Within GGA-PBEsol, a neutral Te-on-Se antisite (next to 4 Hg) in CdHg5Se2Te4 (space group Cm) (36-atom cell, from the pure elements) is found to have a formation energy E_f of 0.09 eV.

Within r²SCAN, Yb_i⁰ in CoYbCsS3 (space group Cmcm, No. 63) (36-atom host supercell, chemical potentials taken from the elemental phases) (remark: doubtful: it includes the strain energy of another functional's geometry) is found to have a formation energy E_f of -4.35 eV.

Te_i⁰ in Bi2La3Te (space group P-3m1, No. 164) (24-atom host supercell, chemical potentials taken from the elemental phases) was studied in r2SCAN+SOC (remark: doubtful: it includes the strain energy of another functional's geometry), where its formation energy E_f equals 1.67 eV.

Within HSE, Si_i⁰ in Ge7Si5 (space group Pm, No. 6) (germanium-rich, 24 atoms/cell) (remark: doubtful: it includes the strain energy of another functional's geometry) is found to have a formation energy E_f of 4.26 eV.